DFT results

r2SCAN gives the H_i-Ta_W complex in 2H-tungsten(IV) selenide (space group P63/mmc) (2H polytype, at the measured lattice, charge 0, atom: W with 1 H at 1.89 Å and 6 Se at 2.52 to 2.56 Å, 1.9 Å from the defect) a QTAIM atomic charge of W in the ground state of 1.17 e and a shift in the QTAIM atomic charge of W from its value in the defect-free crystal of 0.09 e.
r2SCAN gives a Zn atom (bonded to 4 O; 3.07 Å from the defect) at an O vacancy holding one H (charge +1; as H on metal; the missing O was bonded to 1 In and 3 Zn; nearest metals Zn at 2.0 Å, In at 2.2 Å, Zn at 2.3 Å, In at 3.0 Å and Zn at 3.1 Å) in amorphous In-Zn-O with In:Zn = 1:1 (remark: not checked against measurements; a learned potential made the glass; includes a lasting rearrangement of the glass; without the cell's charged background, about 0.2 eV higher per unit of positive charge; with the core hole its sign may differ) a Zn 1s XPS binding energy shift (initial-state approximation) referenced to the mean of all Zn sites in the defect-free film of 0.12 eV and a Zn 1s BE shift (initial state only, same atom, defective minus pristine) of -0.11 eV.
RPBE//r2SCAN+rVV10 gives the etch step (*O)2SiF2 + HCl(g) + NH3(g) → (*O)SiClF2 + *OH + NH3(g) (HCl breaking the Si-O back bond, with NH3 as the proton's relay) on hydroxylated (0001) surface of α-quartz SiO2 with 9.7 geminal Si-OH groups per nm² (periodic slab with a lateral area of 1.44 nm²) (remark: not checked against measurements; a proton is already shared or passed in the adsorbed state) a coadsorption energy E_coads of both reactant molecules (negative = bound) of -0.69 eV.
r2SCAN predicts that the recoil ejection of H2O from the surface of amorphous HfO2 with 6.7 OH per nm², then modified (added HCl: 0.8 per nm²) (H2O with 1 O-Hf bond to the surface given a translational kick straight out along the normal, its O starting 0.73 Å under the highest atom, in a 1.19 nm² cell at 0 K) (remark: not checked against measurements; a learned potential made the glass) has a frozen-fragment dissociation energy for loss of neutral H2O of 2.23 eV.
LAK on r2SCAN geometries predicts that a Zn atom (neighbours O at 1.93, 1.99 and 2.00 Å; H at 1.65 Å; nearest metal Zn at 2.84 Å; 1.65 Å from the defect) at an O vacancy holding one H (charge -1; as H on metal; the missing O was bonded to 1 In, 1 Ga and 2 Zn; nearest metals Zn at 1.9 Å, Zn at 2.0 Å, Ga at 2.0 Å, In at 2.2 Å and Zn at 2.8 Å) in amorphous In-Ga-Zn oxide (In:Ga:Zn = 1:3:6) (remark: such values missed their lab check; a learned potential made the glass; it may ionize in a larger cell; metals trap two of the electrons, and in HSE06 such forms are almost never as stable as charge +1) has a ⁶⁷Zn C_Q of 17.8 MHz and a ηQ of 0.37.
r2SCAN predicts that P-doped ZnO (P63mc, 1.39% of Zn sites substituted, 5.9×10²⁰ cm⁻³) (non-SOC calculation, ordered array of charge-neutral dopants, undoped r2SCAN cell parameters, dopant point group 3m) (remark: not checked against measurements) has a valence-band shift ΔEv relative to the undoped crystal, aligned at the host cores of 0.014 eV, a spectral weight retained by the valence band edge of 88 %, a P character of the VBM of 0.0 %, a conduction-band shift ΔEc relative to the undoped crystal, aligned at the host cores of -0.094 eV, a spectral weight retained by the conduction band edge of 96 % and a P character of the CBM of 0.6 %.
TASK gives an O vacancy near the interface of orthorhombic HfO2(100) on amorphous Al2O3 (4.2 Å into the amorphous Al2O3 from interface 1, at a site bonded to 3 Al) (remark: one site in one model; not converged with the cell's size; a lower structure may be missing; the same calculation in HSE06 missed its lab check) a thermodynamic transition level (+2/0) with respect to the valence band maximum of orthorhombic HfO2 of 3.78 eV.
RPBE//r2SCAN+rVV10 predicts that the reaction O-H* + ZnCl2 → O-ZnCl* + HCl (first ligand exchange) on hydroxylated β-Ga2O3(010) surface (5.8 terminal OH nm⁻², 5.8 bridging OH nm⁻²) (1.37 nm² slab cell) (remark: r2SCAN+rVV10 missed its lab check on barriers; a higher saddle may lie on the way; a lower path may exist; the saddle covers only a later part of the step; the saddle covers only part of the step) has a reverse barrier height with respect to the products in their adsorbed state of 1.15 eV.